{"compound": "Al6PSb5", "space_group": "P3m1", "method": "PET-MAD-S 1.6 (machine-learned potential)", "volume [Å3/atom]": 28}
{"compound": "ZrO", "space_group": "P-62m", "system": "on the lattice of TiO", "method": "r2SCAN", "mean NN distance [Å]": 2.052, "average distance from the Zr site to the atoms in its nearest-neighbour shell [Å]": 2.071}
{"compound": "trigonal GaIn₂PSb₂", "space_group": "No. 156", "method": "HSE06", "computed bandgap energy [eV]": 0.0}
{"compound": "monoclinic GaAlSb₂O₈", "space_group": "No. 3", "system": "(001)-plane biaxial strain: +1%", "method": "r2SCAN+rVV10", "volume [Å3/atom]": 10}
{"compound": "zinc blende SiGe", "system": "(111)-plane biaxial strain: +1.2%", "method": "WC", "elastic strain energy [meV/atom]": 3.591, "average in-plane normal stress (+ tensile, − compressive) [GPa]": 2.225}
{"compound": "monoclinic Zn₃MgSTe₃", "space_group": "No. 6", "method": "PBEsol", "Debye temperature from elastic wave velocities [K]": 230.4}
{"compound": "tetragonal Ta₂LaGe₂", "space_group": "No. 139", "method": "r2SCAN", "D(E) averaged from about 0.2 eV below to about 0.2 eV above EF [states/eV per atom]": 0.299, "free-carrier plasma energy averaged over all directions [eV]": 3.715, "basal-plane Drude plasma energy ħω_p [eV]": 4.309, "Drude ħω_p (c-axis component) [eV]": 2.069, "ρ0λ averaged over transport directions [10⁻¹⁶ Ω m²]": 22.17, "ρλ figure of merit for basal-plane transport [10⁻¹⁶ Ω m²]": 16.89}
{"compound": "tetragonal Nb₂W₂Ta", "space_group": "No. 139", "method": "PBEsol", "lowest optical-branch frequency at the BZ center (negative for an imaginary mode) [cm^-1]": 90.51, "ρph(300 K) in the ab plane [μΩ-cm]": 7.646, "e-ph resistivity at 300 K (I ∥ c) [μΩ-cm]": 10.59, "e-ph coupling constant": 0.499, "electronic mean free path ℓ at 300 K [nm]": 8.823}
{"compound": "tetragonal CuPdV₂", "space_group": "No. 123", "system": "lattice fixed to that of V₂NiCu", "method": "SG4", "D(E) averaged from about 0.2 eV below to about 0.2 eV above EF [states/eV per atom]": 0.950, "average Fermi velocity [10⁵ m/s]": 3.669}
{"compound": "ZnNiP", "space_group": "P4/nmm", "method": "r2SCAN", "D(E) averaged from about 0.2 eV below to about 0.2 eV above EF [states/eV per atom]": 0.391, "free-carrier plasma energy averaged over all directions [eV]": 4.945, "basal-plane Drude plasma energy ħω_p [eV]": 5.370, "Drude ħω_p (c-axis component) [eV]": 3.959, "ρ0λ averaged over transport directions [10⁻¹⁶ Ω m²]": 11.47, "ρλ figure of merit for basal-plane transport [10⁻¹⁶ Ω m²]": 9.842}
{"compound": "monoclinic AuSrO₂", "space_group": "No. 12", "method": "PET-OMAD-S (machine-learned potential)", "bulk modulus K [GPa]": 89}
{"compound": "tetragonal Ni₂ZrSr", "space_group": "No. 123", "method": "PBEsol", "remark": "without LO-TO splitting", "highest Γ-point phonon frequency [cm^-1]": 204}
{"compound": "rhombohedral Al₂In₃P₂As₃", "space_group": "No. 160", "system": "(0001)-plane biaxial strain: -0.5%", "method": "PET-OMat-S+D3(BJ) (machine-learned potential)", "elastic strain energy [meV/atom]": 0.555, "average in-plane normal stress (+ tensile, − compressive) [GPa]": -0.699}
{"compound": "LuAl2GaN4", "space_group": "Pmm2", "method": "r2SCANh", "computed bandgap energy [eV]": 3.4}
{"compound": "tetragonal IrLiTl₂Cl₆", "space_group": "No. 87", "method": "PBEsol", "volume [Å3/atom]": 23}
{"compound": "CrSe2", "space_group": "Pa-3", "system": "on the lattice of CrS2", "method": "r2SCAN", "remark": "without LO-TO splitting", "highest Γ-point phonon frequency [cm^-1]": 349}